Calculated properties

## ZnHgS2 (space group P3m1), P = 1 GPa
MACE-MPA-0 (machine-learned potential) results
mean atomic volume: 23 Å³ per atom

## Ag3LiH4F8 (space group R-3m)
PBEsol results
length of lattice vector a: 7.089 Å
unit-cell edge length c: 13.63 Å
ρ_calc: 4.085 g/cm^3
mean NN distance: 1.431 Å
shortest H nearest-neighbour distance: 1.131 Å
longest center-to-vertex distance in the H coordination polyhedron: 1.150 Å

## Co3Ti3Ge2Si (space group P-62m), biaxial ε_∥ = -0.5%, (0001) plane
PBE results
length of lattice vector a: 6.134 Å
unit-cell edge length c: 3.712 Å
ρ_calc: 6.779 g/cm^3
mean NN distance: 2.448 Å
shortest Ti nearest-neighbour distance: 2.606 Å
longest center-to-vertex distance in the Ti coordination polyhedron: 3.168 Å

## GeSi7C8 (space group P3m1)
GFN1-xTB (tight binding) results
calculated smallest direct gap: 2.940 eV

## WZr2SnS8 (space group P3m1)
LDA results
remark: doubtful: it includes the strain energy of another functional's geometry
ΔE_f: -1.1 eV per atom

## AlAuBr4 (space group Cmmm)
r²SCAN+D3(BJ) results
remark: doubtful: it includes the strain energy of another functional's geometry
ΔE_f: -0.9 eV per atom

## ThGd (space group Pm-3m)
LDA+SOC results
remark: not the ground state
electronic DOS in a window of about ±0.2 eV centered on the Fermi energy: 2.266 states/eV per atom
mean magnitude of the group velocity on the Fermi surface: 2.470 10⁵ m/s
maximum local spin moment: 6.846 Bohr magnetons

## VLi3S4 (space group P-43m)
r2SCAN results
Hill-averaged shear modulus G_H: 6.69 GPa
polycrystalline Young's modulus (Hill): 17.08 GPa
stiffness matrix element C11: 33.27 GPa
stiffness matrix element C12: 2.43 GPa
stiffness matrix element C44: 3.53 GPa

## PbMnCl6 (space group Pmma)
LDA results
maximum local spin moment: 3.604 Bohr magnetons

## AlGa3P4 (space group Amm2), P = 1.5 GPa
GFN1-xTB (tight binding) results
mean atomic volume: 22 Å³ per atom

## Fe4Ru4La3B6 (space group Fmm2), applied [010]–[100] shear of +1.5%
PBEsol results
electronic DOS in a window of about ±0.4 eV centered on the Fermi energy: 0.753 states/eV per atom
degree of spin polarisation around E_F: -25.84 %
maximum local spin moment: 1.354 Bohr magnetons
strain energy: 0.647 meV per atom
shearing stress: 1.073 GPa

## Mn2ZnCoGe2 (space group P-6m2)
PBEsol results
ΔE_f: 0.0 eV per atom

## Al3S4 (space group Fd-3m)
PET-MAD-S 1.6 (machine-learned potential) results
mean atomic volume: 18 Å³ per atom

## AlB2P2As (space group I-4m2)
PBEsol results
minimum optical phonon frequency ω_min at the Γ point (imaginary modes negative): 142.1 cm^-1

## Ni4Zr4GeSi3 (space group Pm)
PBEsol results
electronic DOS in a window of about ±0.4 eV centered on the Fermi energy: 0.486 states/eV per atom

## Cu4CoO5 (space group P3m1)
PET-OMat-S (machine-learned potential) results
Hill-averaged shear modulus G_H: 19.09 GPa
polycrystalline Young's modulus (Hill): 54.62 GPa
stiffness matrix element C11: 152.4 GPa
stiffness matrix element C12: 119.4 GPa
stiffness matrix element C13: 107.8 GPa
stiffness matrix element C33: 214.7 GPa

## alpha-quartz SiO2 (space group P3121)
PBE results
calculated electronic band gap: 5.7 eV
experiment: band gap = 9.0 eV (quartz, approximate)

## AlSb (space group F-43m)
PBE results
calculated smallest direct gap: 1.276 eV
experiment: smallest direct gap = 2.21 eV (298 K)

## VTiO4 (space group I-4m2), biaxial ε_∥ = +3.6%, (001) plane
PW91 results
electronic DOS in a window of about ±0.2 eV centered on the Fermi energy: 0.579 states/eV per atom
degree of spin polarisation around E_F: 97.40 %
maximum local spin moment: 0.992 Bohr magnetons

## BiTeF (space group P63mc)
LDA results
mean atomic volume: 25 Å³ per atom

## Co2Ge (space group P63/mmc), at 16 GPa
PET-OMat-S (machine-learned potential) results
mean atomic volume: 11 Å³ per atom

## SnHf2GeO8 (space group Immm), uniaxial strain ε = -2.4% along [100]
PBEsol results
remark: without LO-TO splitting
highest Γ-point phonon frequency: 790 cm^-1

## SnTaTe4 (space group P2/m)
PBE+D3(BJ) results
average of the 3 shortest interatomic distances from the Te site: 2.898 Å

## LuAlMgO4 (space group I4mm)
PBEsol results
ρ_calc: 6.477 g/cm^3
mean NN distance: 1.855 Å
length of lattice vector a: 3.718 Å
unit-cell edge length c: 10.77 Å
avg. 1NN shell distance (Al site): 1.769 Å

## IrPtRu3Si5 (space group P4mm)
r2SCAN results
mean atomic volume: 13 Å³ per atom

## Al2B2N3As (space group P-6m2), on the lattice of Al2B2N3P
rVV10 results
mean NN distance: 1.862 Å
average of the 3 shortest interatomic distances from the As site: 1.862 Å

## NbHfC2 (space group P4/mmm), +1.6% (100) biaxial strain, out-of-plane dimension fixed
PET-MAD-S 1.6 (machine-learned potential) results
strain energy: 11.20 meV per atom
average in-plane stress (tensile positive): 9.200 GPa

## WZrS4 (space group P-6m2), biaxial ε_∥ = -2%, (0001) plane
PBE+D3(BJ) results
strain energy: 12.80 meV per atom
average in-plane stress (tensile positive): -5.183 GPa

## MoSTe (space group R3m), +3.6% biaxial strain in the (0001) plane, other dimensions held
HSE06@PBE results
calculated smallest direct gap: 1.718 eV

## Au4NCl (space group I-4m2)
r2SCAN results
ΔE_f: 0.6 eV per atom

## SrZn2As2 (space group P-3m1)
PBE results
mean atomic volume: 23 Å³ per atom

## zinc-blende AlP (space group F-43m), +1.6% biaxial strain in the (110) plane
PBE results
mean atomic volume: 21 Å³ per atom